Computed values

crystal; symmetry; case; functional; result; observed
Heusler LuCu2In; Fm-3m; Ag substituting for In, 1 in 8; DFT-PBE; "length of lattice vector a 6.555 Å; mean dopant–neighbour distance over the 8 closest atoms 2.816 Å; change in cell volume per atom -0.356 %"; -
Nb5Sb4; I4/m; (001)-oriented surface, thickness t = 3.6 Å; DFT-PBE; theoretical VBM–CBM gap 0.0 eV; bulk Nb5Sb4 (I4/m): band gap = 0 eV (a metal, no gap)
Fe3Sn; P63/mmc; (0001)-oriented surface, thickness t = 8.5 Å; LDA (VWN); "density of electronic states g(E) within roughly 0.2 eV on either side of the Fermi level 0.775 states/eV per atom; spin polarization P close to the Fermi level -31.24 %; max. atomic spin moment m_s 2.302 μB"; -
Li4SSe; R-3m; (11-20) surface, 6.2 Å film; PBE+D4; ionization energy 5.3 eV; -